Simulation summary

The (010) surface of CaHfSi2 [No. 38] (4.0 Å thick) was studied in DFT (LDA), where its electron work function equals 3.84 eV.
SnSi3 [Cm] was studied in PET-OMat-S (machine-learned potential), where its incompressibility equals 67 GPa.